{"compound": "hydroxylated (-111) face of monoclinic-phase HfO2 bearing 2.3 terminal and 2.3 bridging OH groups per square nanometer", "system": "surface Hf atom (bonded to 7 O; 1.8 Å below the adsorbate-free surface's top heavy atom) beside reacted acetic acid (split into C2H3O2 (on Hf) and H (on O)), adsorption density 0.76 nm⁻²", "method": "r2SCAN on r2SCAN+rVV10 geometries", "remark": "other products may be lower", "ground-state q_Bader(Hf) [e]": 2.66, "Bader charge on core-ionised Hf, counting the hole's positive charge [e]": 2.81}
{"compound": "HfZrO4 (HZO)", "space_group": "Pc, #7", "system": "pair made of oxygen-site carbon and oxygen-site carbon, polar o-phase, Hf/Zr on alternating (001) planes, q = 0, first O site: 2 × Hf at 2.12–2.24 Å, 2 × Zr at 2.15–2.26 Å, second O site: 2 × Hf at 2.13–2.25 Å, 2 × Zr at 2.13–2.26 Å", "method": "r2SCAN meta-GGA", "q_Bader(Hf) for one atom 3.1 Å from the defect center [e]": 2.61, "average net Bader charge of 3 oxygen atoms at a distance of 3.1 Å from the defect centre [e]": -1.33, "q_Bader(Hf) for one atom 3.2 Å from the defect center [e]": 2.62, "q_Bader(O) for one atom 3.7 Å from the defect center [e]": -1.36, "q_Bader(O) for one atom 4.6 Å from the defect center [e]": -1.35, "q_Bader(O) for one atom 5.1 Å from the defect center [e]": -1.31}
{"compound": "hydroxylated cubic bixbyite Y2O3(111) (3.1 bridging OH/nm²)", "system": "Hf atom (in Cl3Hf; bonded to 3 Cl, and to 2 O of the surface) of the adsorbed product of the step O-H* + HfCl4 → O-HfCl3* + HCl, adsorption density 0.52 nm⁻²", "method": "r2SCAN on r2SCAN+rVV10 geometries", "remark": "the product may have lower forms", "ground-state q_Bader(Hf) [e]": 2.40, "Bader charge on core-ionised Hf, counting the hole's positive charge [e]": 2.46, "adsorbate's uptake of Bader electrons in response to core ionisation (overstates the charge transfer)": 0.53}
{"compound": "silanol-terminated SiO2 (α-cristobalite, (101) face) with 4.9 single ≡Si–OH sites per nm²", "system": "Hf atom (in Cl3HfOZn; bonded to O and 3 Cl) of the adsorbed product of the step Zn-O-H* + HfCl4 → Zn-O-HfCl3* + HCl (earlier: ZnMe2 binds at O-H and loses Me as CH4, then H2O replaces the grafted group's Me with OH, releasing CH4), adsorption density 0.61 nm⁻²", "method": "r2SCAN on r2SCAN+rVV10 geometries", "remark": "the product may have lower forms", "ground-state q_Bader(Hf) [e]": 2.37, "Bader charge on core-ionised Hf, counting the hole's positive charge [e]": 2.42, "adsorbate's uptake of Bader electrons in response to core ionisation (overstates the charge transfer)": 0.10}
{"compound": "TaN(001)–amorphous HfO2–TaN(001) junction with O added at an areal density of 4.8 nm⁻²", "system": "Hf atom (bonded to 5 O at 2.01 to 2.15 Å; 3.6 Å into the amorphous HfO2 from the electrode's outer plane) in a stack", "method": "r2SCAN meta-GGA", "remark": "one small model of the interface; the stack has a lower, rebuilt form", "q_Bader(Hf) in the ground state [e]": 2.68}
{"compound": "orthorhombic Hf0.5Zr0.5O2 between W(001) electrodes with 6.0 more O per nm²", "system": "Hf atom (bonded to 6 O at 1.95 to 2.74 Å and 1 F at 2.23 Å; bonded to the added F; 3.2 Å into the orthorhombic Hf0.5Zr0.5O2 from the electrode's outer plane that the polarization points away from) at F on O's site (1.9 Å into the orthorhombic Hf0.5Zr0.5O2 from the electrode's outer plane that the polarization points away from) in a stack", "method": "r2SCAN meta-GGA", "remark": "one small model of the interface; the stack has a lower, rebuilt form", "q_Bader(Hf) in the ground state [e]": 2.71, "core-hole-induced increase in on-site electron occupation for bands within about 1 eV of EF": 0.29}
{"compound": "adsorbate-free β-Si3N4(0001)", "system": "Hf atom (in Cl3Hf; bonded to 3 Cl, and to 3 N of the surface) of the adsorbed product of the step HfCl4 → HfCl3* + Cl*, adsorption density 0.67 nm⁻²", "method": "r2SCAN on r2SCAN+rVV10 geometries", "remark": "the surface is metastable, as it has a lower form; the product may have lower forms", "ground-state q_Bader(Hf) [e]": 2.38}
{"compound": "pristine TiN(100)", "system": "Hf atom (in C9H24HfN3; bonded to 3 N, and to N of the surface) of the adsorbed product of the step Hf(NEtMe)4 → Hf(NEtMe)3* + NEtMe*, adsorption density 0.86 nm⁻²", "method": "r2SCAN on r2SCAN+rVV10 geometries", "remark": "the product may have lower forms", "ground-state q_Bader(Hf) [e]": 2.18, "Bader charge on core-ionised Hf, counting the hole's positive charge [e]": 1.93, "adsorbate's uptake of Bader electrons in response to core ionisation (overstates the charge transfer)": 1.07}
{"compound": "m-HfO2(010) with TiN(001) top and bottom electrodes and 3.7 additional O atoms per nm²", "system": "Hf atom (bonded to 8 O at 2.14 to 2.28 Å; 3.1 Å into the monoclinic HfO2(010) from the electrode's outer plane) in a stack", "method": "r2SCAN meta-GGA", "remark": "one small model of the interface", "q_Bader(Hf) in the ground state [e]": 2.75, "core-hole-induced increase in on-site electron occupation for bands within about 1 eV of EF": 0.40}
{"compound": "clean CoSi2(111) surface with Si–Co–Si trilayer termination", "system": "Hf atom (bonded to 3 N and 5 C) of intact adsorbed HfCp(NMe2)3, adsorption density 0.91 nm⁻²", "method": "r2SCAN on r2SCAN+rVV10 geometries", "ground-state q_Bader(Hf) [e]": 2.13, "Bader charge on core-ionised Hf, counting the hole's positive charge [e]": 1.74, "adsorbate's uptake of Bader electrons in response to core ionisation (overstates the charge transfer)": 1.14}
{"compound": "(111) facet of MgO, hydroxylated to 13.1 bridging OH per nm²", "system": "Hf atom (bonded to 4 Cl, and to 3 O of the surface) of intact adsorbed HfCl4, adsorption density 1.09 nm⁻²", "method": "r2SCAN on r2SCAN+rVV10 geometries", "ground-state q_Bader(Hf) [e]": 2.51, "Bader charge on core-ionised Hf, counting the hole's positive charge [e]": 2.52, "adsorbate's uptake of Bader electrons in response to core ionisation (overstates the charge transfer)": 0.34}